Relaxed structures from a DFT study of K on Al's site in GaAlAs2 (P-4m2)

They can include metastable forms and reference structures, such as a clean host or a free molecule. Learned potentials proposed many of the starting structures, and made any amorphous part.

A periodic cell (Al11As24Ga12K, charge +2), relaxed in HSE06:
48
Lattice="-4.0142 -8.0284 -5.6691 4.0142 -8.0284 5.6691 -8.0284 4.0142 5.6691" pbc="T T T"
Al -6.079 -6.054 -2.888
Al -2.039 -10.157 -2.828
As -2.041 -12.112 -1.386
As -6.074 -7.96 -1.377
As -6.078 -3.676 -1.189
As -2.072 -3.691 -1.205
As -2.112 -8.4 -1.147
Ga -4.047 -12.018 0.016
Ga -0.004 -8.045 0.05
Ga -8.378 -4.339 -0.032
Ga -0.114 -15.941 0.122
Ga -0.06 -12.138 0.062
Ga -4.149 -8.015 0.118
Ga -4.042 -3.957 0.147
As -7.251 -2.306 0.586
As -0.014 -10.078 1.403
As -8.085 -6.217 1.42
As -0.001 -5.981 1.362
As 0.031 -1.958 1.428
As -3.829 -1.904 1.446
As -4.058 -10.049 1.483
As -4.043 -5.988 1.468
As 0.06 -13.985 1.635
Al -5.83 -2.116 2.722
Al -6.093 -10.09 2.821
Al -1.996 -9.881 2.797
Al -6.072 -6.084 2.835
Al 1.978 -6.034 2.814
Al -1.975 -5.866 2.776
K -9.139 -2.065 2.88
Al -1.9 -1.94 2.901
As -1.918 -7.858 4.132
As -6.112 -0.087 4.12
As -6.246 -12.115 4.192
As -6.117 -8.1 4.224
As 1.996 -8.006 4.242
As -6.099 -4.06 4.193
As -2.033 -3.947 4.262
Ga -3.976 -8.059 5.388
Ga -4.071 -4.111 5.625
Ga -4.119 -0.16 5.601
Ga 0.008 -7.964 5.651
Ga -7.994 0.049 5.68
As -4.076 -6.184 7.003
As -0.073 -5.975 7.116
As -4.07 -2.121 7.053
Al -2.116 -6.086 8.446
Al -6.047 -5.972 8.443

A periodic cell (Al11As24Ga12K, charge +1, net moment 1 μB), relaxed in HSE06:
48
Lattice="-4.0142 -8.0284 -5.6691 4.0142 -8.0284 5.6691 -8.0284 4.0142 5.6691" pbc="T T T"
Al -6.079 -6.035 -2.884
Al -2.061 -10.135 -2.818
As -2.042 -12.095 -1.383
As -6.075 -7.937 -1.358
As -2.065 -4.046 -1.424
As -6.017 -3.67 -1.195
As -2.106 -8.445 -1.061
Ga -8.324 -4.33 -0.083
Ga -0.095 -3.922 -0.053
Ga -4.053 -11.998 0.019
Ga -0.154 -15.936 0.119
Ga -0.064 -12.104 0.075
Ga 0.006 -8.026 0.1
Ga -3.893 -3.903 0.085
Ga -4.155 -7.981 0.153
As -7.202 -2.294 0.561
As 0.023 -10.065 1.447
As -8.09 -6.181 1.433
As 0.002 -5.929 1.362
As 0.018 -1.956 1.423
As -4.074 -10.035 1.499
As -4.044 -5.933 1.468
As -3.824 -1.893 1.455
As 0.032 -13.982 1.603
K -9.178 -2.373 2.713
Al -5.826 -2.086 2.734
Al -6.103 -10.08 2.839
Al -1.993 -9.881 2.791
Al -6.062 -6.059 2.84
Al 1.962 -6.023 2.817
Al -1.974 -5.862 2.775
Al 1.985 -10.088 2.914
Al -1.899 -1.916 2.911
As -1.913 -7.852 4.134
As -6.133 -0.068 4.142
As -6.25 -12.112 4.202
As -6.114 -8.08 4.233
As 1.988 -8.007 4.218
As -6.104 -4.039 4.21
As -2.042 -3.938 4.27
Ga -3.966 -8.037 5.405
Ga -4.078 -4.106 5.65
Ga -4.135 -0.132 5.609
Ga 0.023 -7.955 5.657
As -4.101 -6.172 7.036
As -0.072 -5.955 7.118
As -4.075 -2.098 7.064
Al -2.117 -6.083 8.444

A periodic cell (Al11As24Ga12K, charge +2, net moment 2 μB), relaxed in DD-RSH-CAM with forces of up to 0.11 eV/Å left:
48
Lattice="-4.0142 -8.0284 -5.6691 4.0142 -8.0284 5.6691 -8.0284 4.0142 5.6691" pbc="T T T"
Al -2.032 -10.094 -2.808
Al -6.123 -6.027 -2.807
As -2.018 -12.07 -1.377
As -6.073 -7.981 -1.367
As -2.111 -8.167 -1.343
As -6.06 -3.726 -1.236
As -2.094 -3.606 -1.139
Ga -4.037 -12.027 0.017
Ga -0.057 -8.016 -0.012
Ga -8.407 -4.387 0
Ga -0.119 -15.933 0.135
Ga -0.046 -12.142 0.09
Ga -4.091 -8.033 0.067
Ga -4.061 -3.994 0.171
As -7.223 -2.376 0.567
As -0.016 -10.053 1.384
As -8.087 -6.275 1.439
As 0.006 -5.99 1.379
As 0.036 -1.948 1.441
As -4.047 -10.053 1.472
As -4.037 -6.035 1.48
As -3.829 -1.923 1.46
As 0.021 -14.004 1.699
Al -5.833 -2.169 2.729
K -9.12 -1.689 2.699
Al -6.08 -10.106 2.817
Al -1.99 -9.906 2.783
Al 1.96 -9.942 2.79
Al -6.066 -6.111 2.838
Al 1.987 -5.994 2.817
Al -1.971 -5.887 2.783
Al -1.9 -1.955 2.911
As -1.898 -7.887 4.13
As -6.124 -0.128 4.115
As -6.253 -12.137 4.189
As -6.119 -8.127 4.232
As 1.997 -7.964 4.245
As -6.098 -4.094 4.204
As -2.034 -3.971 4.273
Ga -3.959 -8.102 5.374
Ga -4.078 -4.161 5.636
Ga -4.121 -0.208 5.602
Ga 0.017 -7.974 5.67
Ga -7.999 0.052 5.703
As -4.088 -6.24 7.03
As -0.079 -5.98 7.13
As -4.066 -2.162 7.067
Al -2.12 -6.117 8.455

A periodic cell (Al11As24Ga12K, charge +1, net moment 3 μB), relaxed in DD-RSH-CAM with forces of up to 0.12 eV/Å left:
48
Lattice="-4.0142 -8.0284 -5.6691 4.0142 -8.0284 5.6691 -8.0284 4.0142 5.6691" pbc="T T T"
Al -5.97 -6.047 -2.951
As -6.069 -8.001 -1.462
As -6.024 -4.055 -1.522
As -2.033 -12.088 -1.432
As -2.087 -8.547 -1.065
As -2.066 -3.499 -1.08
Ga -8.051 -4.111 -0.139
Ga -0.044 -15.976 0.014
Ga -0.044 -12.142 0.022
Ga -4.178 -8.064 0.083
Ga 0.032 -8.096 0.078
Ga -4.159 -3.99 0.059
Ga 0.042 -3.934 0.077
As -7.533 -2.003 0.982
As -0.022 -10.12 1.442
As -8.044 -6.021 1.401
As -4.038 -6.017 1.425
As -0.022 -6.01 1.383
As -3.991 -1.956 1.437
As 0.109 -14.066 1.483
As -4.079 -10.089 1.47
As -0.005 -1.922 1.455
Al -6.082 -10.056 2.848
Al -2.038 -10.033 2.82
Al -10.043 -6.114 2.789
Al -6.051 -6.026 2.82
Al -2.008 -5.983 2.794
Al -5.95 -1.987 2.86
Al -1.994 -2.001 2.86
K -9.439 -2.013 3.254
As -6.098 -12.066 4.22
As -6.096 -8.028 4.21
As -1.989 -7.994 4.16
As 1.988 -7.984 4.221
As -6.066 -4.02 4.22
As -2.036 -4.012 4.228
As -6.072 0.031 4.221
Ga -4.033 -7.932 5.52
Ga -0.02 -8.002 5.637
Ga -4.043 -4.005 5.649
Ga -4.047 -0.002 5.642
Ga -0.031 -4.026 5.657
As -4.037 -6.027 7.062
As -0.02 -6.024 7.077
As -4.043 -2.002 7.067
Al -6.043 -5.93 8.445
Al -2.03 -6.013 8.464
Al -6.043 -2.002 8.465

A periodic cell (Al11As24Ga12K), relaxed in DD-RSH-CAM:
48
Lattice="-4.0142 -8.0284 -5.6691 4.0142 -8.0284 5.6691 -8.0284 4.0142 5.6691" pbc="T T T"
Al -5.966 -6.012 -2.966
K -1.962 -5.978 -1.802
As -6.022 -8.005 -1.496
As -6.033 -4.033 -1.493
As -2.002 -12.118 -1.435
As -2.018 -8.696 -1.126
As -2.01 -3.273 -1.076
Ga 0.01 -15.96 0.02
Ga -4.104 -8.128 0.027
Ga -8.014 -3.936 -0.025
Ga -4.116 -3.889 0.032
As -7.971 -6.024 1.323
As -3.978 -6.014 1.337
As -0.028 -6.022 1.307
As 0.006 -10.126 1.433
As -8.148 -2.008 1.429
As 0.128 -14.055 1.496
As -4.069 -10.103 1.473
As -4.048 -1.927 1.49
As 0.039 -1.915 1.465
Al -9.957 -6.15 2.701
Al -6.132 -1.987 2.747
Al -6.084 -10.063 2.848
Al -2.01 -10.037 2.818
Al -6.002 -6.049 2.775
Al -1.991 -6.024 2.776
Al -1.989 -1.996 2.819
As -6.041 -12.063 4.234
As -6.024 -8.034 4.203
As -2.008 -8.017 4.18
As 2.01 -7.989 4.24
As -6.031 -4.019 4.151
As -1.998 -4.018 4.177
As -6.051 0.009 4.185
Ga -4.002 -8.116 5.634
Ga -0.026 -8.012 5.641
Ga -4.02 -4.011 5.582
Ga -0.017 -4.033 5.644
Ga -4.019 -0.005 5.584
Ga -8.014 -8.14 5.671
Ga -7.962 -4.138 5.676
Ga -7.954 0.136 5.71
As -3.977 -6.028 6.982
As -4.025 -2.012 7.023
As -0.022 -6.021 7.08
Al -5.973 -5.912 8.34
Al -6.041 -2.021 8.405
Al -2.034 -6.003 8.471

A periodic cell (Al11As24Ga12K, charge -1, net moment 1 μB), relaxed in DD-RSH-CAM:
48
Lattice="-4.0142 -8.0284 -5.6691 4.0142 -8.0284 5.6691 -8.0284 4.0142 5.6691" pbc="T T T"
Al -5.947 -6.05 -2.942
Al -2.027 -10.114 -2.779
As -5.952 -4.074 -1.52
As -2.033 -12.117 -1.41
As -6.054 -7.984 -1.411
As -2.014 -4.098 -1.435
As -2.105 -8.525 -0.973
Ga -7.973 -4.04 -0.142
Ga -0.065 -15.985 0.036
Ga -4.039 -12.026 0.029
Ga -8.072 -7.968 0.009
Ga -3.97 -3.948 -0.025
Ga -0.076 -3.91 -0.017
Ga -0.059 -12.097 0.064
Ga 0.003 -8.059 0.136
Ga -4.165 -8.01 0.153
As -7.255 -1.93 0.836
As 0.014 -5.946 1.389
As 0.094 -14.059 1.46
As -4.086 -10.057 1.524
As 0.019 -10.088 1.504
As -8.056 -5.946 1.451
As -4.039 -5.939 1.457
As -3.898 -1.963 1.452
As 0.033 -1.952 1.462
Al 1.978 -6.057 2.837
Al -1.977 -5.941 2.784
K -9.296 -2.589 2.752
Al -5.891 -1.939 2.832
Al 1.999 -10.118 2.939
Al -6.083 -10.038 2.901
Al -2.021 -10.016 2.865
Al -6.045 -5.975 2.854
Al -1.933 -1.972 2.885
As 1.985 -8.053 4.222
As -6.093 -7.988 4.246
As -1.987 -7.93 4.164
As -6.061 0.051 4.246
As -6.075 -12.057 4.26
As -6.085 -3.962 4.25
As -2.032 -3.986 4.262
Ga -4.028 -7.888 5.575
Ga -0.014 -8.002 5.66
Ga -4.057 -3.972 5.685
As -4.064 -5.983 7.116
As -0.012 -6.011 7.102
As -4.04 -1.959 7.103
Al -2.025 -5.999 8.482

A periodic cell (Al11As24Ga12K, charge -2), relaxed in DD-RSH-CAM with forces of up to 0.10 eV/Å left:
48
Lattice="-4.0142 -8.0284 -5.6691 4.0142 -8.0284 5.6691 -8.0284 4.0142 5.6691" pbc="T T T"
Al -5.971 -6.113 -2.919
Al -2.027 -10.011 -2.691
As -5.981 -4.145 -1.505
As -2.06 -12.069 -1.411
As -6.028 -8.017 -1.359
As -2.121 -8.094 -1.28
As -2.058 -3.974 -1.347
Ga -7.992 -4.09 -0.081
Ga -4.027 -3.963 0.029
Ga -0.085 -3.909 0.025
Ga -4.042 -12.056 0.061
Ga -0.098 -12.12 0.076
Ga -4.051 -8.072 0.129
Ga -0.127 -8.091 0.069
As -7.006 -1.997 0.671
As 0.029 -14.098 1.448
As 0.009 -5.977 1.367
As -4.069 -10.081 1.55
As -0.025 -10.089 1.492
As -8.076 -6.001 1.49
As -4.046 -5.986 1.464
As -3.879 -1.984 1.513
As 0.069 -1.945 1.484
K -9.269 -2.081 2.497
Al 1.95 -6.013 2.846
Al -1.973 -5.929 2.775
Al -5.907 -1.985 2.841
Al -6.082 -10.054 2.911
Al -2.021 -10.052 2.926
Al 1.944 -10.067 2.941
Al -6.047 -6 2.872
Al -1.901 -1.981 2.909
As 1.963 -8.012 4.22
As -1.977 -7.914 4.154
As -6.073 -12.087 4.269
As -6.102 -8.012 4.279
As -6.112 -3.992 4.285
As -2.037 -3.999 4.287
As -6.082 0.013 4.267
Ga -4.004 -7.959 5.596
Ga -0.024 -8.041 5.679
Ga 3.938 -7.987 5.691
Ga -4.08 -4.013 5.701
Ga -4.06 0.028 5.695
As -0.038 -6.052 7.124
As -4.093 -6.032 7.135
As -4.055 -1.992 7.121
Al -2.052 -6.035 8.502

A periodic cell (Al11As24Ga12K, charge -1, net moment 1 μB), relaxed in DD-RSH-CAM:
48
Lattice="-4.0142 -8.0284 -5.6691 4.0142 -8.0284 5.6691 -8.0284 4.0142 5.6691" pbc="T T T"
Al -5.963 -6.127 -2.93
Al -1.992 -9.968 -2.708
As -6.049 -4.153 -1.509
As -2.044 -12.04 -1.421
As -6.027 -8.043 -1.392
As -2.048 -7.953 -1.411
As -2.087 -3.505 -0.973
Ga -8.063 -4.143 -0.061
Ga -3.992 -8.087 0.018
Ga -0.104 -8.111 0.01
Ga -0.083 -12.162 0.058
Ga -4.2 -4.022 0.11
Ga 0.052 -3.961 0.116
As -7.212 -2.076 0.815
As 0.01 -6.043 1.396
As 0.063 -14.125 1.457
As -4.038 -10.079 1.47
As -0.048 -10.102 1.455
As -8.061 -6.062 1.476
As -4.032 -6.064 1.455
As -3.922 -1.99 1.512
As 0.07 -1.949 1.499
K -9.339 -1.459 2.741
Al -6.045 -10.076 2.848
Al 1.945 -9.971 2.839
Al -1.979 -5.963 2.792
Al 1.981 -5.994 2.841
Al -2.035 -10.082 2.89
Al -6.037 -6.066 2.857
Al -5.943 -2.049 2.861
Al -1.924 -2.014 2.895
As -1.974 -7.97 4.142
As -6.079 -12.096 4.225
As 1.97 -7.991 4.243
As -6.06 -0.016 4.239
As -6.094 -8.076 4.257
As -6.081 -4.061 4.263
As -2.026 -4.024 4.279
Ga -3.994 -8.027 5.545
Ga -0.042 -8.054 5.675
Ga 3.97 -8.007 5.681
Ga -4.064 -4.059 5.68
Ga -0.016 -4.051 5.705
Ga -4.035 -0.023 5.683
As -4.064 -6.097 7.103
As -0.024 -6.067 7.112
As -4.038 -2.041 7.099
Al -2.04 -6.055 8.488

A periodic cell (Al11As24Ga12K, net moment 2 μB), relaxed in DD-RSH-CAM with forces of up to 0.12 eV/Å left:
48
Lattice="-4.0142 -8.0284 -5.6691 4.0142 -8.0284 5.6691 -8.0284 4.0142 5.6691" pbc="T T T"
Al -5.981 -6.023 -2.989
K -1.931 -6.014 -1.974
As -2.005 -12.095 -1.472
As -6.028 -7.996 -1.497
As -6.038 -4.05 -1.52
As -2.015 -8.713 -1.012
As -2.014 -3.318 -1.009
Ga -0.021 -15.958 -0.009
Ga -0.009 -12.153 -0.011
Ga -8.01 -3.948 -0.041
Ga -4.149 -3.937 0.038
Ga -4.14 -8.104 0.063
As -7.989 -6.007 1.338
As -0.008 -6.013 1.347
As 0.013 -10.132 1.428
As -4.001 -6.013 1.372
As -8.087 -2.001 1.379
As 0.039 -1.901 1.448
As 0.096 -14.06 1.459
As -4.068 -10.11 1.469
As -4.013 -1.94 1.461
Al -9.975 -6.128 2.736
Al -6.098 -1.987 2.726
Al -2.006 -10.035 2.814
Al -6.023 -6.046 2.794
Al -1.994 -6.015 2.785
Al -1.977 -1.997 2.82
Al -6.081 -10.066 2.851
As -6.044 -12.062 4.239
As -6.037 -8.036 4.207
As -2.001 -8.01 4.174
As 2.001 -7.966 4.192
As -6.017 -4.005 4.156
As -2.004 -4.014 4.189
As -6.04 0.001 4.176
Ga -4.002 -8.094 5.618
Ga -0.01 -8.01 5.621
Ga -4.019 -4.023 5.606
Ga -0.003 -4.036 5.631
Ga -4.02 0.005 5.598
Ga -7.918 -4.097 5.713
Ga -7.924 0.103 5.729
As -4.006 -6.046 7.009
As -4.016 -2.007 7.022
As -0.043 -6.026 7.068
Al -5.992 -5.903 8.4
Al -6.018 -2.001 8.425
Al -2.045 -6 8.47

A periodic cell (Al11As24Ga12K, charge +2), relaxed in DD-RSH-CAM:
48
Lattice="-4.0142 -8.0284 -5.6691 4.0142 -8.0284 5.6691 -8.0284 4.0142 5.6691" pbc="T T T"
Al -6.073 -6.01 -2.864
Al -2.045 -10.126 -2.849
As -2.048 -12.09 -1.358
As -6.076 -7.946 -1.382
As -2.077 -3.922 -1.378
As -6.045 -3.689 -1.204
As -2.105 -8.496 -1.053
Ga -8.348 -4.332 -0.067
Ga -0.057 -3.934 -0.054
Ga -0.121 -15.913 0.121
Ga -0.051 -12.128 0.075
Ga -4.162 -7.996 0.13
Ga 0.009 -8.04 0.08
Ga -3.948 -3.923 0.097
As -7.224 -2.296 0.583
As -8.076 -6.196 1.431
As -0.003 -5.944 1.363
As 0.021 -1.956 1.419
As -4.074 -10.054 1.503
As -0.005 -10.089 1.451
As -4.044 -5.957 1.473
As -3.822 -1.895 1.456
As 0.076 -13.976 1.673
Al -5.828 -2.09 2.724
Al -6.111 -10.07 2.83
Al 1.996 -10.028 2.839
Al -2.009 -9.891 2.802
Al -6.064 -6.068 2.841
Al 1.971 -6.005 2.791
Al -1.976 -5.87 2.772
K -9.132 -2.322 2.822
Al -1.895 -1.926 2.904
As -1.919 -7.859 4.129
As -6.129 -0.069 4.121
As -6.248 -12.109 4.186
As -6.118 -8.084 4.229
As 1.999 -7.978 4.238
As -6.108 -4.042 4.193
As -2.047 -3.945 4.256
Ga -3.975 -8.053 5.405
Ga -4.082 -4.102 5.633
Ga -4.133 -0.136 5.593
Ga 0.012 -7.958 5.653
Ga -0.061 -3.981 5.689
As -4.088 -6.168 7.016
As -0.064 -5.965 7.129
As -4.073 -2.098 7.054
Al -2.118 -6.079 8.436

A periodic cell (Al11As24Ga12K, charge +2), relaxed in DD-RSH-CAM:
48
Lattice="-4.0142 -8.0284 -5.6691 4.0142 -8.0284 5.6691 -8.0284 4.0142 5.6691" pbc="T T T"
Al -6.075 -6.056 -2.885
Al -2.031 -10.139 -2.827
As -2.035 -12.103 -1.38
As -6.079 -7.965 -1.382
As -2.106 -8.35 -1.2
As -6.09 -3.683 -1.202
As -2.083 -3.655 -1.181
Ga -0.015 -8.044 0.036
Ga -8.39 -4.355 -0.025
Ga -0.112 -15.926 0.129
Ga -0.053 -12.147 0.074
Ga -4.136 -8.018 0.097
Ga -4.058 -3.964 0.149
As -7.25 -2.324 0.593
As -0.018 -10.077 1.41
As -8.083 -6.238 1.424
As 0.002 -5.982 1.369
As 0.035 -1.952 1.436
As -4.057 -10.052 1.477
As -4.043 -6.001 1.477
As -3.825 -1.901 1.451
As 0.082 -13.989 1.67
Al -5.827 -2.129 2.72
Al -6.091 -10.094 2.811
Al -2.001 -9.888 2.791
Al -6.074 -6.097 2.834
Al 1.983 -6.02 2.809
Al -1.973 -5.875 2.773
K -9.1 -1.95 2.891
Al -1.898 -1.944 2.904
As -1.923 -7.868 4.127
As -6.12 -0.094 4.106
As -6.253 -12.119 4.182
As -6.12 -8.112 4.22
As 1.999 -7.988 4.243
As -6.103 -4.072 4.185
As -2.034 -3.958 4.257
Ga -3.981 -8.08 5.392
Ga -4.078 -4.129 5.621
Ga -4.126 -0.177 5.595
Ga 0.004 -7.964 5.65
Ga -0.035 -3.995 5.683
Ga -8 0.06 5.687
As -4.08 -6.2 7.011
As -0.068 -5.975 7.124
As -4.07 -2.137 7.054
Al -2.116 -6.09 8.442
Al -6.051 -5.961 8.451

A periodic cell (Al11As24Ga12K, charge +1, net moment 1 μB), relaxed in DD-RSH-CAM:
48
Lattice="-4.0142 -8.0284 -5.6691 4.0142 -8.0284 5.6691 -8.0284 4.0142 5.6691" pbc="T T T"
Al -6.077 -6.024 -2.874
Al -2.058 -10.134 -2.815
As -2.04 -12.099 -1.385
As -6.078 -7.933 -1.363
As -2.069 -4.056 -1.437
As -6.019 -3.674 -1.205
As -2.112 -8.441 -1.07
Ga -8.322 -4.336 -0.09
Ga -0.097 -3.921 -0.059
Ga -4.053 -11.997 0.019
Ga -0.154 -15.928 0.127
Ga -0.063 -12.107 0.081
Ga 0.001 -8.023 0.096
Ga -3.896 -3.906 0.082
Ga -4.158 -7.979 0.152
As -7.194 -2.295 0.561
As -8.089 -6.184 1.439
As 0.002 -5.926 1.365
As 0.022 -1.956 1.427
As 0.023 -10.063 1.452
As -4.074 -10.034 1.504
As -4.046 -5.932 1.476
As -3.817 -1.894 1.458
As 0.043 -13.979 1.629
K -9.16 -2.381 2.713
Al -5.825 -2.087 2.729
Al -6.104 -10.08 2.838
Al -1.994 -9.879 2.791
Al -6.064 -6.061 2.842
Al 1.962 -6.024 2.816
Al -1.972 -5.858 2.773
Al 1.984 -10.089 2.914
Al -1.894 -1.913 2.913
As -1.913 -7.848 4.129
As -6.137 -0.07 4.13
As -6.255 -12.111 4.197
As -6.117 -8.082 4.23
As 1.99 -8.007 4.215
As -6.109 -4.038 4.202
As -2.044 -3.935 4.267
Ga -3.969 -8.042 5.407
Ga -4.082 -4.11 5.647
Ga -4.14 -0.134 5.606
Ga 0.022 -7.953 5.659
As -4.104 -6.176 7.041
As -0.069 -5.952 7.127
As -4.076 -2.101 7.067
Al -2.118 -6.081 8.443

A periodic cell (Al11As24Ga12K, charge +2), relaxed in HSE06:
48
Lattice="-4.0142 -8.0284 -5.6691 4.0142 -8.0284 5.6691 -8.0284 4.0142 5.6691" pbc="T T T"
Al -6.081 -6.065 -2.889
Al -2.031 -10.14 -2.823
As -2.039 -12.104 -1.379
As -6.077 -7.971 -1.379
As -2.101 -8.349 -1.187
As -6.082 -3.681 -1.19
As -2.083 -3.644 -1.168
Ga -0.009 -8.042 0.04
Ga -8.388 -4.351 -0.025
Ga -0.111 -15.946 0.119
Ga -0.054 -12.129 0.065
Ga -4.136 -8.019 0.099
Ga -4.053 -3.962 0.157
As -7.256 -2.326 0.594
As -0.013 -10.068 1.41
As -8.088 -6.233 1.417
As -0.002 -5.98 1.365
As 0.032 -1.961 1.439
As -3.83 -1.898 1.445
As -4.059 -10.049 1.472
As -4.043 -6.004 1.471
As 0.061 -13.99 1.632
Al -5.826 -2.131 2.724
Al -6.09 -10.092 2.813
Al -2.001 -9.892 2.79
Al -6.074 -6.096 2.83
Al 1.977 -6.02 2.808
Al -1.975 -5.881 2.775
Al -1.904 -1.95 2.904
K -9.116 -1.949 2.874
As -1.923 -7.873 4.131
As -6.111 -0.097 4.119
As -6.245 -12.121 4.185
As -6.114 -8.109 4.224
As -6.099 -4.075 4.192
As 1.995 -7.986 4.25
As -2.03 -3.963 4.262
Ga -3.976 -8.079 5.392
Ga 0.002 -7.962 5.65
Ga -4.074 -4.123 5.622
Ga -4.119 -0.177 5.601
Ga -0.034 -3.993 5.683
Ga -7.997 0.058 5.688
As -4.074 -6.194 7.004
As -0.071 -5.975 7.116
As -4.071 -2.135 7.054
Al -2.114 -6.095 8.445
Al -6.045 -5.953 8.451

A periodic cell (Al11As24Ga12K, charge -2), relaxed in HSE06:
48
Lattice="-4.0142 -8.0284 -5.6691 4.0142 -8.0284 5.6691 -8.0284 4.0142 5.6691" pbc="T T T"
Al -5.989 -6.1 -2.918
Al -2.014 -10.003 -2.701
As -5.988 -4.138 -1.491
As -2.061 -12.063 -1.418
As -6.03 -8.015 -1.358
As -2.084 -8.079 -1.294
As -2.062 -3.928 -1.299
Ga -8.003 -4.086 -0.075
Ga -4.041 -3.957 0.047
Ga -0.071 -3.908 0.037
Ga -0.097 -12.108 0.057
Ga -4.029 -8.056 0.095
Ga -0.1 -8.091 0.061
As -7.024 -2.008 0.698
As -0.016 -14.098 1.406
As 0.008 -5.981 1.369
As -4.046 -10.067 1.511
As -0.021 -10.086 1.482
As -8.065 -6.009 1.478
As -4.038 -5.993 1.459
As -3.89 -1.975 1.512
As 0.065 -1.952 1.489
K -9.318 -1.988 2.485
Al 1.953 -6.012 2.841
Al -1.971 -5.94 2.776
Al -6.061 -10.053 2.888
Al -2.016 -10.06 2.914
Al 1.948 -10.06 2.937
Al -6.038 -6.016 2.866
Al -5.912 -1.988 2.856
Al -1.91 -1.98 2.908
As 1.961 -8.009 4.222
As -1.974 -7.927 4.157
As -6.073 -12.077 4.264
As -6.089 -8.026 4.281
As -6.092 -4.01 4.28
As -2.027 -4.005 4.284
As -6.072 0.017 4.275
Ga -3.992 -7.973 5.592
Ga -0.025 -8.04 5.678
Ga 3.936 -8.004 5.681
Ga -4.069 -4.02 5.694
Ga -0.023 -4.029 5.721
Ga -4.053 0.015 5.703
As -0.044 -6.05 7.111
As -4.085 -6.037 7.121
As -4.049 -2.008 7.119
Al -2.053 -6.035 8.501

A periodic cell (Al11As24Ga12K, charge +2), relaxed in DD-RSH-CAM:
48
Lattice="-4.0142 -8.0284 -5.6691 4.0142 -8.0284 5.6691 -8.0284 4.0142 5.6691" pbc="T T T"
Al -2.027 -10.109 -2.818
Al -6.108 -6.035 -2.841
As -2.033 -12.084 -1.381
As -6.074 -7.973 -1.373
As -2.093 -8.25 -1.263
As -6.066 -3.71 -1.226
As -2.074 -3.623 -1.143
Ga -0.023 -8.023 0.015
Ga -8.41 -4.376 -0.008
Ga -0.123 -15.927 0.13
Ga -0.06 -12.142 0.079
Ga -4.109 -8.019 0.08
Ga -4.054 -3.974 0.161
As -7.233 -2.364 0.573
As -0.017 -10.06 1.395
As -8.083 -6.261 1.431
As 0.005 -5.984 1.38
As 0.037 -1.947 1.441
As -4.046 -10.048 1.473
As -4.041 -6.013 1.479
As -3.83 -1.909 1.462
As 0.035 -13.992 1.676
Al -5.834 -2.158 2.727
Al -6.082 -10.101 2.809
Al 1.968 -9.964 2.785
Al -1.991 -9.896 2.789
Al -6.069 -6.11 2.839
Al 1.986 -6.006 2.812
Al -1.974 -5.882 2.782
K -9.132 -1.801 2.761
Al -1.897 -1.948 2.91
As -1.913 -7.878 4.13
As -6.119 -0.116 4.107
As -6.255 -12.128 4.183
As -6.124 -8.127 4.227
As 1.99 -7.978 4.245
As -6.093 -4.089 4.197
As -2.036 -3.963 4.265
Ga -3.972 -8.099 5.38
Ga -4.073 -4.154 5.633
Ga -4.121 -0.197 5.597
Ga 0.004 -7.967 5.665
Ga -0.032 -3.993 5.683
Ga -7.986 0.055 5.699
As -4.084 -6.231 7.023
As -0.077 -5.974 7.126
As -4.066 -2.153 7.058
Al -2.119 -6.106 8.449
